Simulation summary

Within SCAN, AlCo₂W in Fm3̄m (magnetic moments reversed on every other (111) plane) (remark: doubtful: it includes the strain energy of another functional's geometry) is found to have a ΔE vs. the FM-initialized calculation of 230.7 meV per Co atom.
Ba₂F₃N₃Ti₂ in P4̄m2 was studied in PET-MAD-S 1.6+D3(BJ) (machine-learned potential), where its formation energy from the elements equals -2.56 eV per atom.